When a neutral vacancy on the Al sublattice (site 4 of 5) in InAl7N8 (Cm) (32-atom host supercell) is calculated with r²SCAN+D3(BJ)-ATM, the total magnetic moment per cell is 3 μB and the highest spin magnetic moment among all atomic sites is 0.611 μB.
When a neutral native I interstitial in Ca2AsI (R-3m) (28-atom host supercell) is calculated with r2SCAN, the total magnetic moment per cell is 1 μB and the highest spin magnetic moment among all atomic sites is 0.488 μB.
We ran PBEsol on a substitutional Te impurity at the Fe site in rhombohedral BiFeO3 (R3c) (1 of 8 replaced) (remark: doubtful: the moment doesn't fit the electron count, so bands are partly filled on this k-mesh) and found that its total magnetic moment per cell is 4.312 μB and its highest spin magnetic moment among all atomic sites is 3.550 μB.
We ran r²SCAN+D3(BJ)-ATM on a substitutional Ge impurity at the P site (next to 1 P) in Ba5P4 (Cmce) (1 of 16 replaced) and found that its total magnetic moment per cell is 1 μB and its highest spin magnetic moment among all atomic sites is 0.189 μB.
We ran WC on a substitutional Y impurity at the Ca site in CaCuF5 (C2/c) (1 of 4 replaced) (remark: not the ground state; doubtful: the moment doesn't fit the electron count, so bands are partly filled on this k-mesh) and found that its total magnetic moment per cell is 6.129 μB and its highest spin magnetic moment among all atomic sites is 0.938 μB.
We ran PBEsol on a substitutional As impurity at the S site in KAuCdS2 (P2/c) (1 of 12 replaced) and found that its total magnetic moment per cell is 1 μB and its highest spin magnetic moment among all atomic sites is 0.262 μB.
When a neutral vacancy on the Ra sublattice in NaRaIrH6 (F-43m) (36-atom host supercell) is calculated with r²SCAN+rVV10, the total magnetic moment per cell is 2 μB and the highest spin magnetic moment among all atomic sites is 0.202 μB.
When a substitutional Mn impurity at the Cu site in SrCu4Sn (F-43m) (1 of 16 replaced) is calculated with SCAN+rVV10 (remark: doubtful: the moment doesn't fit the electron count, so bands are partly filled on this k-mesh), the total magnetic moment per cell is 4.292 μB and the highest spin magnetic moment among all atomic sites is 3.913 μB.
When a substitutional Se impurity at the Nb site in Ba3SrNb2O9 (P-3m1) (1 of 4 replaced) is calculated with r2SCAN, the total magnetic moment per cell is 1 μB and the highest spin magnetic moment among all atomic sites is 0.178 μB.
When N substituting for O in LuSb2O4Cl (P4/mmm) (1 in 16) is calculated with PBEsol (remark: doubtful), the total magnetic moment per cell is 0.254 μB and the highest spin magnetic moment among all atomic sites is 0.051 μB.
We ran r2SCAN on neutral Cu in an interstitial position in Lu2GeSiO7 (Cm) (33-atom host supercell) and found that its total magnetic moment per cell is 1 μB and its highest spin magnetic moment among all atomic sites is 0.095 μB.
When a substitutional W impurity at the In site in pyrochlore-type In2Si2O7 (1 of 8 replaced) is calculated with r2SCAN (remark: doubtful: the moment doesn't fit the electron count, so bands are partly filled on this k-mesh), the total magnetic moment per cell is 1.115 μB and the highest spin magnetic moment among all atomic sites is 0.641 μB.